[SevenNet-l3i5 (machine-learned potential)] HfSn3O8 (No. 47): formation energy from the elements = -1.90 eV per atom
[MACE-MPA-0+D3(BJ) (machine-learned potential)] Al4TeSe2S (No. 156): formation energy from the elements = -0.59 eV per atom
[DFT (PBE)] TiTaAlC (No. 164), ordered P-3m1 structure with 17% unlike-atom pairs (remark: doubtful: it includes the strain energy of another functional's geometry): formation energy from the elements = -0.68 eV per atom
[DFT (PBE)] HfNb3O8 (No. 71) (remark: doubtful: it includes the strain energy of another functional's geometry): formation energy from the elements = -2.82 eV per atom
[RPBE] NaPd2O3 (No. 166) (remark: doubtful: it includes the strain energy of another functional's geometry): formation energy from the elements = -0.75 eV per atom
[DFT (r2SCAN)] YInN2 (No. 139) (remark: doubtful: it includes the strain energy of another functional's geometry): formation energy from the elements = -0.93 eV per atom
[DFT (r2SCAN)] CsLuF4 (No. 166) (remark: doubtful: it includes the strain energy of another functional's geometry): formation energy from the elements = -3.86 eV per atom
[MACE-MPA-0 (machine-learned potential)] WReS2Se2 (No. 187) (remark: doubtful: it includes the strain energy of another functional's geometry): formation energy from the elements = -0.40 eV per atom
[DFT (PBEsol)] Lu2GaAlO6 (No. 187) (remark: doubtful: it includes the strain energy of another functional's geometry): formation energy from the elements = -3.17 eV per atom
[DFT (PBEsol)] In3Ga2AlN6 (No. 156): formation energy from the elements = -0.39 eV per atom
[MACE-MPA-0+D3(BJ) (machine-learned potential)] ZnY6SiN8 (Pm): formation energy from the elements = -1.37 eV per atom
[DFT (LDA)] PbGe (No. 164) (remark: doubtful: it includes the strain energy of another functional's geometry): formation energy from the elements = 0.26 eV per atom
[RPBE] ScMnO3 (No. 167) (remark: doubtful: it includes the strain energy of another functional's geometry): formation energy from the elements = -2.43 eV per atom
[SCAN] TaNbW2 (No. 12), ordered C2/m structure with 67% unlike-atom pairs (remark: doubtful: it includes the strain energy of another functional's geometry): formation energy from the elements = -0.04 eV per atom
[vdW-DF-cx] CuMg4As3 (No. 187) (remark: doubtful: it includes the strain energy of another functional's geometry): formation energy from the elements = -0.23 eV per atom
[PBE+U] Eu3Pt4Ge16 (No. 139): formation energy from the elements = -0.39 eV per atom
[DFT (PBE)] Ba2SnGeS4, ultrathin sheet (remark: doubtful: it includes the strain energy of another functional's geometry): formation energy from the elements = -1.08 eV per atom
[r2SCAN+D3(BJ)] TiMoS2Te2 (No. 156): formation energy from the elements = -0.84 eV per atom
[DFT (r2SCAN)] InNaO (No. 123) (remark: doubtful: it includes the strain energy of another functional's geometry): formation energy from the elements = -1.04 eV per atom
[DFT (PBE)] HfZr2CrF12 (No. 166) (remark: doubtful: it includes the strain energy of another functional's geometry): formation energy from the elements = -3.42 eV per atom
[DFT (PBE)] GeO2 (I-4m2): formation energy from the elements = -1.60 eV per atom [measured: GeO2 (phase not stated): formation enthalpy = -580 kJ/mol (298 K)]
[DFT (r2SCAN)] WPtS4 (P2/m) (remark: doubtful: it includes the strain energy of another functional's geometry): formation energy from the elements = -0.39 eV per atom
[DFT (PBE)] Sc3InN4 (No. 10): formation energy from the elements = -1.33 eV per atom
[PBE+D3(BJ)] GaAlP2 (P3m1), P3m1 order with 38% unlike pairs (remark: doubtful: it includes the strain energy of another functional's geometry): formation energy from the elements = -0.53 eV per atom
[PET-MAD-S 1.6 (machine-learned potential)] CaSbBr (No. 43): formation energy from the elements = -1.00 eV per atom
[SevenNet-l3i5 (machine-learned potential)] Sr2HfRuO6 (No. 123): formation energy from the elements = -2.55 eV per atom
[PET-MAD-S 1.6 (machine-learned potential)] zinc-blende GaP (F-43m): formation energy from the elements = -0.52 eV per atom [measured: formation enthalpy = -102 kJ/mol (cubic)]
[DFT (PBE)] ErMn12C6 (No. 166): formation energy from the elements = -0.07 eV per atom
[DFT (PBEsol)] La2ZnSnO6 (No. 123): formation energy from the elements = -2.45 eV per atom
[DFT (PBEsol)] HfNbO4 (No. 119): formation energy from the elements = -3.06 eV per atom
[PBE+U] SrNi2O3 (No. 59): formation energy from the elements = -1.64 eV per atom
[PET-MAD-S 1.6+D3(BJ) (machine-learned potential)] B4 magnesium selenide: formation energy from the elements = -1.47 eV per atom [measured: MgSe (phase not stated): formation enthalpy = -65.2 kcal/mol, or -1.41 eV/atom (298 K)]